rhombohedral Nb2PbBa2O8 (R-3m, no. 166); MACE-MPA-0 (machine-learned potential) (remark: doubtful: the cell and its end members may not have kept one structure); mixing energy relative to Ba3Nb2O8 and Pb3Nb2O8 in the R-3m structure 9.767 meV/atom